DFT results

Ta at a substitutional site in diamond cubic elemental silicon in Fd-3m, No. 227 (charge 0, spin 1/2, about D2d symmetry, nucleus: Ta with 4 Si at 2.51 Å, part of the defect and with the most spin) was studied in r2SCAN on HSE06 geometries (remark: transition-metal guests' couplings missed their lab check; the orbital term is left out, and may be large; the isotropic part lacks core polarization; in a test radical the isotropic part was over 25% off the all-electron value), where its axial ¹⁸¹Ta hyperfine coupling b (A∥ = a + 2b) equals -26.8 MHz. Within ωB97M-V//ωB97X-D3(BJ), the gas-phase dissociation ZnMe2(NH3)⁺ → ZnMe(NH3)⁺ + CH3 (remark: not checked against measurements) is found to have a dissociation energy at 0 K of 0.40 eV. Within r2SCAN, an In atom (bonded to 4 O and 1 H; to 5 O without the defect; 2.04 Å from the defect) at an O vacancy holding one H (charge +1; as H on metal; the missing O was bonded to 2 In and 1 Zn; nearest metals In at 1.9 Å, In at 2.2 Å, Zn at 3.0 Å, Ga at 3.2 Å and In at 3.7 Å) in amorphous 3:1:1 indium-gallium-zinc oxide (remark: not checked against measurements; a learned potential made the glass; includes a lasting rearrangement of the glass; without the cell's charged background, about 0.2 eV higher per unit of positive charge; with the core hole its sign may differ) is found to have an initial-state In 1s binding-energy shift (relative to its element's mean in the defect-free film) of 0.25 eV and an initial-state In 1s binding-energy shift (relative to the same atom without the defect) of 0.47 eV. Within HSE06, an adatom of Sn on free-standing monolayer SnO (remark: such sites, shapes and spins missed their lab check) is found to have a net spin moment (charge +2) of 0.0 μB, a net spin moment (charge +1) of 1 μB, a net spin moment (charge 0) of 0.0 μB, a net spin moment (charge -1) of 1 μB and a net spin moment (charge -2) of 0.0 μB. gaseous MoI⁻ (septet, anion of: molybdenum monoiodide) was studied in B2GP-PLYP-D3(BJ)//ωB97X-D3(BJ) (remark: the quintet is spin-contaminated, so the true gap may differ much), where its electronic energy of the quintet relative to the septet equals 0.36 eV. The ligand transfer F* + SiCl4 → Cl* + SiFCl3, which hands Cl to a top Al atom (originally bonded to 6 F; already with 2 Cl in place of as many F) on α-AlF3(01-12), six-coordinated site (surface area of 1.92 nm² per cell) was studied in r2SCAN+rVV10 (remark: not checked against measurements; other bonds change too; the ligand ends on another atom), where its reaction energy (from the separated reactants to the separated products) equals 0.49 eV. Within transition-state theory on r2SCAN+rVV10 with PBEsol's prefactor, an W adatom on W(211) (remark: this method missed its lab check on barriers; the program warned about an electronic state; the slab's magnetism may be an artefact; the prefactor is assumed, and may be tenfold off) is found to have a rate per path of exchange with a surface atom (25 °C) of 5.5e-21 s⁻¹, a rate per path of exchange with a surface atom (100 °C) of 1.9e-14 s⁻¹, a rate per path of exchange with a surface atom (250 °C) of 5.6e-07 s⁻¹ and a rate per path of exchange with a surface atom (400 °C) of 0.0077 s⁻¹. TaAs (tantalum monoarsenide) in I4_1md, No. 109 was studied in RPBE on rescaled r2SCAN geometries (remark: not checked against measurements), where its bulk ballistic conductance per area at 300 K (along [11-1]) equals 0.0249 ×10¹⁵ S/m².